Pd3PtSc2 [R-3m] by r2SCAN → density of states within about 0.2 eV of the Fermi energy 0.683 states/eV per atom
MgO3V [Cmcm], under biaxial strain of -0.8% in the (100) plane by HSE06 → lattice parameter along the a axis 5.278 Å, lattice constant b 9.996 Å, cell parameter along the c axis 5.175 Å, ρ_calc 2.998 g/cm^3, average nearest-neighbor distance 1.810 Å, shortest bond length from V to its first coordination sphere 1.630 Å
AgCu [P6/mmm] by PET-OMat-S (machine-learned potential) → elastic modulus C44 20.16 GPa, Poisson's ratio νH in the Hill approximation 0.356, longitudinal wave speed cL in a polycrystal 3.880 km s⁻¹, speed of sound (shear waves, polycrystal) 1.836 km s⁻¹, θD from elastic constants 239.0 K
GaPtSrY [Amm2] by PBEsol → compression modulus 54 GPa
Li2O [Pnma], under biaxial strain of -1.2% in the (001) plane by PBEsol → strain energy 1.291 meV/atom, average in-plane stress (tensile positive) -2.319 GPa
AuF2 [Cmce] by BEEF-vdW (remark: doubtful: it relaxed to a cell whose proportions differ from the given one's by over 8%) → density of states within about 0.2 eV of the Fermi energy 0.515 states/eV per atom
Zn2InN [P63/mmc], on the lattice of Mg2InN by LDA → density of states within about 0.2 eV of the Fermi energy 0.347 states/eV per atom
C3Ta2V3W [P3m1] by r2SCAN → mean atomic volume 12 A^3/atom